r2SCAN+rVV10 predicts that tetragonal CoSrB (P4/nmm, tetragonal) has a nearest neighbours (Co–B) of 1.97 Å and a nearest neighbours (Sr–B) of 3.09 Å.

r2SCAN+rVV10 shifted to the HSE06 gap gives K3Re2NCl10 (I4/mmm) a theoretical onset above band gap of 0.37 eV, an onset of direct absorption at 10 per μm of 2.48 eV, a direct absorption at 589 nm of 0.00 per μm and an efficiency of an ideal solar cell 0.5 μm thick by direct absorption of 7.1 %.

r2SCAN predicts that tetragonal SnRh2Sc3 (P4/mmm, tetragonal) has an electrons per atom (filled shells, Sc 3d) of 1.8, a band centre from the Fermi level (filled shells, Sc 3d) of -2.51 eV, an electrons per atom (filled shells, Rh 4d) of 8.4, a band centre from the Fermi level (filled shells, Rh 4d) of -2.98 eV, an electrons per atom (filled shells, Sn 5s) of 1.4 and a band centre from the Fermi level (filled shells, Sn 5s) of -7.75 eV.

r2SCAN+rVV10 predicts that rhombohedral GdKSe2 (R-3m, rhombohedral) has a hole mass (in the ab plane) of 0.58 m_e and a hole mass (along c) of 3.1 m_e.

r2SCAN predicts that monoclinic Ti2Hf4C3P3 (C2/c, monoclinic) has a volume of 14.3 Å³/atom.

r2SCAN + SOC predicts that monoclinic Lu2O4 (C2/m, monoclinic) has a valence spin splitting of 0.00 meV, a valence spin splitting coefficient α of 0.00 eV Å, a conduction spin splitting of 0.00 meV and a conduction spin splitting coefficient α of 0.00 eV Å.

r2SCAN gives rhombohedral Cr2GeC (chromium germanium carbide) (R-3m, rhombohedral) a mean Bader basin volume (Cr) of 9.4 Å³, a mean Bader basin volume (Ge) of 19.0 Å³ and a mean Bader basin volume (C) of 10.4 Å³.

r2SCAN gives monoclinic LaSO4Br (C2/m, monoclinic) an electron mass (along b) of 11 m_e and an electron mass (along c) of 40 m_e.

r2SCAN predicts that orthorhombic RuPuRbO6 (Imma, orthorhombic) has a formation energy of -1.95 eV/atom.

r2SCAN predicts that tetragonal AlGa8In2 (P4/mmm, tetragonal) has an elastic constant (C11) of 73.8 GPa, an elastic constant (C12) of 38.7 GPa, an elastic constant (C13) of 47.0 GPa, an elastic constant (C33) of 44.4 GPa, an elastic constant (C44) of 6.1 GPa and an elastic constant (C66) of 11.5 GPa.

r2SCAN predicts that Sr3Ga4Al7 (C2/m) has an elastic constant (C11) of 113 GPa, an elastic constant (C12) of 27.8 GPa, an elastic constant (C13) of 29.4 GPa, an elastic constant (C22) of 103 GPa, an elastic constant (C23) of 44.9 GPa and an elastic constant (C33) of 95.0 GPa.

r2SCAN predicts that tetragonal Ga4AuPt3Ca2 (P-4m2, tetragonal) has a states at Fermi level with spin-orbit coupling of 0.49 per eV per atom.

r2SCAN gives Hf2Ni2AlSb (I-42d) an energy above hull of 0.0 meV/atom, a cohesive energy of 5.40 eV/atom, a density of 9.66 g/cm³ and a formation energy with spin-orbit coupling of -0.704 eV/atom.

r2SCAN gives tetragonal SnMgY2 (P4/mmm, tetragonal) a bulk modulus of 56 GPa.

HSE06 predicts that triclinic Rb3NI (P-1, triclinic) has a theoretical band gap of 0.00 eV.

r2SCAN predicts that tetragonal HgCu2SiS4 (I-42m, tetragonal) has a field gradient Vzz (S) of 8.42 ×10²¹ V/m², a field gradient's asymmetry (S) of 0.63, a quadrupole coupling size (S) of 14.1 MHz and a highest NQR line (S) of 7.52 MHz.

r2SCAN+rVV10 gives orthorhombic SnLiNaBr4 (Imma, orthorhombic) an electron density of states mass of 1.0 m_e, an effective density of conduction states at 300 K of 2.6e+19 per cm³, a distance to the next conduction band of 0.41 eV, a hole mass of 1.2 m_e, a hole density of states mass of 1.5 m_e and an effective density of valence states at 300 K of 4.6e+19 per cm³.

r2SCAN gives orthorhombic PbSrGeO4 (P2_12_12_1, orthorhombic) an energy above hull of 0.0 meV/atom, a cohesive energy of 5.01 eV/atom, a density of 6.54 g/cm³ and a formation energy with spin-orbit coupling of -2.135 eV/atom.

r2SCAN+U gives trigonal NpTlCsF6 (P312, trigonal) an electrons per atom (filled shells, Np 6d) of 1.2, a band centre from the valence band top (filled shells, Np 6d) of -4.39 eV, an electrons per atom (filled shells, Np 5f) of 3.6, a band centre from the valence band top (filled shells, Np 5f) of -0.81 eV, an electrons per atom (filled shells, F 2p) of 5.5 and a band centre from the valence band top (filled shells, F 2p) of -3.62 eV.

r2SCAN shifted to the HSE06 gap + SOC gives RbPaTe3 (P63/mmc) a refractive index at long wavelengths of 3.16, an electronic permittivity of 9.98, a refractive index at 589 nm of 2.66, a birefringence at long wavelengths of 0.408, a birefringence at 589 nm of 0.098 and an onset of direct absorption at 1 per μm of 0.55 eV.

r2SCAN predicts that trigonal In6ZnMg10 (P-31m, trigonal) has a unscreened plasma energy of free electrons of 5.86 eV, a least unscreened plasma energy over polarisations of 5.68 eV, a lowest plasmon of 11.40 eV, a plasmonic quality −ε1/ε2 at 633 nm of 1.6, a sunlight absorbed by an opaque piece of 16 % and a daylight through a 10 nm film of 18 %.

r2SCAN gives monoclinic Ti8C4Bi (C2/m, monoclinic) a shear modulus of 78.2 GPa, a Young's modulus of 200 GPa, a Poisson ratio of 0.28, a density of 5.89 g/cm³, a hydrostatic bulk modulus of 151 GPa and a universal anisotropy index of 0.88.

HSE06 predicts that La2In3Bi3 (Pmmm) has a theoretical band gap with spin-orbit coupling of 0.00 eV.

r2SCAN+rVV10 predicts that orthorhombic IrRhSr6 (Amm2, orthorhombic) has a colour CIELAB (L*) of 76, a colour CIELAB (a*) of 2, a colour CIELAB (b*) of 2 and a colour CIELAB (C*) of 3.

r2SCAN predicts that tetragonal FeNbHf2 (P4/mmm, tetragonal) has a magnetic moment of 0.13 μB/atom.

r2SCAN+rVV10 predicts that rhombohedral PuY3Rb4Se8 (R-3m, rhombohedral) has a theoretical band gap with spin-orbit coupling of 0.82 eV.

r2SCAN+U shifted to the HSE06 gap predicts that triclinic MgMn2P2O8F2 (P1, triclinic) has a refractive index at long wavelengths of 1.74, an electronic permittivity of 3.03, a refractive index at 589 nm of 1.79, a birefringence at long wavelengths of 0.122, a birefringence at 589 nm of 0.135 and a Abbe number of 18.

r2SCAN predicts that Ba2Pd6AlGe (C2/m) has a mean Bader basin volume (Ba) of 26.3 Å³, a mean Bader basin volume (Pd) of 23.3 Å³, a mean Bader basin volume (Al) of 8.9 Å³ and a mean Bader basin volume (Ge) of 17.8 Å³.

r2SCAN predicts that Pd4Cu3 (C2/m) (remark: elastically unstable) has an elastic constant (C46) of 27.9 GPa.

r2SCAN predicts that orthorhombic NbTaAg2O6 (P2_12_12, orthorhombic) has a distance to the next valence band of 0.00 eV.

r2SCAN+rVV10 predicts that C10H12N2O4S (P-1) has an electron mass (at 6° from the normal to the ab plane) of 1.2 m_e, an electron mass (at 5° from a) of 3.7 m_e and an electron mass (at 3° from the normal to the ac plane) of 18 m_e.

r2SCAN gives Ca2Ag5Ga2 (P4/mmm) a resistivity times mean free path along worst axis of 17.3 ×10⁻¹⁶ Ω m².